| Formula | Space group | Method | Smallest vertical gap relative to the band gap Eg, both from DD-r2SCANH [eV] |
|---|---|---|---|
| NaLi3SiO4 | I4/m, #87 | DD-r2SCANH | 0.12 |
| Ba(AsF6)(BF4) | Pnma, #62 | DD-r2SCANH with spin-orbit coupling | 0.00 |
| Tl2GeS3 | P-1 | DD-r2SCANH with spin-orbit coupling | 0.21 |
| MgCdSe2 | I-42d, #122 | DD-r2SCANH with spin-orbit coupling | 0.00 |